Calculated properties

transition-state theory on r2SCAN+rVV10 gives the reaction [C2F3O2]* + MoCl5 → Cl* + [C2F3O2]MoCl4* at a full inhibitor layer of CF3COOH (bound by CF3COOH → C2O2F3* + ½ H2; 5.6 per nm²) on clean TiN(100) (1.78 nm² surface unit cell, gas-phase pressure of 10 Pa) (remark: not checked against measurements; from a constrained structure, not a true saddle; with estimated vibrations) a log10 of the frequency factor for reaction of the adsorbed molecule in s⁻¹ at 400 °C of 10.8 and a decadic logarithm of the rate coefficient in s⁻¹ for reaction out of the adsorbed state at 400 °C of -16.6.
r2SCAN meta-GGA gives the (101)[010] symmetric tilt grain boundary in C11b WSi2 (laterally clamped tension normal to the boundary at 0 K, bicrystal with 24 sites, least width 3.2 Å, boundary spacing 12 Å, 450 eV energy cutoff, clean bicrystal length as gauge length, tension counted positive) a stress along the loading direction at 0% strain of 0.2 GPa, a stress along the loading direction at 3% strain of 13.2 GPa, a stress along the loading direction at 6% strain of 23.6 GPa, a stress along the loading direction at 9% strain of 31.6 GPa, a stress along the loading direction at 12% strain of 37.3 GPa and a stress along the loading direction at 15% strain of 40.7 GPa.
ωB97M-V/SMD//B3LYP-D4 predicts that F⁻-induced Si–Ge bond scission in the SiGe model cluster SiH$_2$(OH)-Ge(GeH$_3$)$_3$ in water (with 3 extra explicit water molecules and 1 M etchant, via an associative route) (remark: this method missed its lab check; the change with temperature is unreliable; ωB97M-V's barriers for Ge and SiGe are far above those from measured etch rates) has an overall free-energy barrier ΔG‡ (80 °C, largest climb from the reactants or any earlier minimum) of 58.6 kJ mol⁻¹ and a decadic logarithm of the Eyring–Polanyi rate per bond in s⁻¹ at 80 °C with etchant at 1 mol dm⁻³ of 4.2.
HSE06 hybrid DFT predicts that interstitial hydrogen in amorphous indium gallium zinc oxide (In:Ga:Zn = 2:1:3) (N = 162 atoms, sample 6, E$_F$ − E$_{CBM}$ = 0, with respect to ½H$_2$) (remark: a learned potential made the glass; not checked against measurements) has a minimum formation energy among the sites for charge +1 of -1.40 eV and a defect formation energy at the lowest-energy site (q = -1, only the hydride counted for q = -1) of 0.96 eV.
r2SCAN+rVV10 predicts that wurtzite Al$_{0.67}$Sc$_{0.33}$N alloyed with La at 16.7% of the cation sites ((0001) film, +2% biaxial strain, one Al$_{24}$Sc$_{16}$La$_8$N$_{48}$ SQS) has an effective coordination number of N of 3.4 and an average bond length l$_{av}$ of N of 2.005 angstrom.
optB88-vdW//r2SCAN+rVV10 gives HfCl4 adsorbed on a full inhibitor layer of pentanenitrile (bound by BuCN → C5H8N* + ½ H2; 2.5 per nm²), less one molecule per cell, on bare Ru(0001) slab (1.57 nm² surface unit cell) (remark: not checked against measurements) a molecular adsorption energy (negative if bound) of -3.14 eV.
DFT (PBEsol) gives a free-standing 3.99 nm thick (110) film of CoAl (space group Pm-3m) (20 atomic layers, 300 K, current along [1-10]) (remark: not checked against measurements) a ballistic Landauer conductance per width of 19.3 G₀/nm, a ballistic conductance per unit area of 0.374 ×10¹⁵ S/m², a conductance per unit cross section relative to bulk in the ballistic limit of 0.857 and an electrical conductivity normalized to the bulk value for the same constant relaxation time of 0.711.
r2SCAN+rVV10 predicts that a pair of In$_2$S$_3$ monolayers isostructural with α-In$_2$Se$_3$ and stacked as AbBcA (lower, fourfold side down) and BaCcB (upper, fourfold side up) (sites labeled bottom to top, uppercase for anions, external vertical electric field D/ε0, upward taken as positive, frozen geometry) (remark: not checked against measurements) has an area-normalized OOP electronic polarizability over ε_0 (slope of the potential step ΔV vs. applied field) of 15.46 angstrom.
HSE06 on r2SCAN+rVV10 geometries predicts that a 5-layer stack of WS2 in AbA CaC AbA BaB AbA stacking (sites lettered from the bottom, anions in capitals) (remark: not checked against measurements) has a change in average atomic-site electrostatic potential from layer 1 to layer 2 (numbered from the bottom up) of 54.5 mV, a change in average atomic-site electrostatic potential from layer 2 to layer 3 (numbered from the bottom up) of -49.4 mV, a change in average atomic-site electrostatic potential from layer 3 to layer 4 (numbered from the bottom up) of -0.7 mV and a change in average atomic-site electrostatic potential from layer 4 to layer 5 (numbered from the bottom up) of -6.2 mV.
HSE06 on r2SCAN geometries gives an O atom (bonded to 3 Ga; 2.90 Å from the defect) at interstitial H (charge -1; as H on metal; nearest metals Zn at 1.7 Å, Zn at 1.7 Å, Ga at 2.8 Å, Ga at 3.0 Å and Ga at 3.4 Å) in amorphous In-Ga-Zn-O (In:Ga:Zn = 1:3:2) (remark: such values missed their lab check; a learned potential made the glass; usually not the lowest form at this charge) a ¹⁷O quadrupolar coupling constant C_Q of 5.71 MHz.
HSE06 on r2SCAN geometries gives a Ga atom (with a share of the trapped electrons; neighbours O at 1.86, 1.87 and 1.92 Å; nearest metal Ga at 2.44 Å; 1.45 Å from the defect) at an O vacancy (charge 0; the missing O was bonded to 2 Ga and 1 Zn; nearest metals Ga at 1.5 Å, Ga at 1.6 Å, Zn at 1.9 Å, Zn at 3.1 Å and Ga at 3.7 Å) in amorphous InGaZnO$_4$ with a low mass density of 5.24 g cm⁻³ (remark: such values missed their lab check; a learned potential made the glass) a gallium-71 quadrupolar coupling C_Q of 18.5 MHz and an EFG asymmetry parameter η of 0.71.
DFT-LDA gives polar orthorhombic (Pca21) Hf0.5Zr0.5O2 with Gd on 3.12% of the cation sites, Sc on 3.12% of the cation sites and compensating vacancies on 1.56% of the O sites (stress-free, one quasi-random Hf15Zr15GdScO63 cell) (remark: not checked against measurements) an a-axis lattice parameter of 5.197 angstrom, a unit-cell edge b of 5.004 angstrom and a c-axis lattice parameter of 5.034 angstrom.